* BiAgRbCs (Ama2, no. 40): SCAN average electron effective mass 0.20 m_0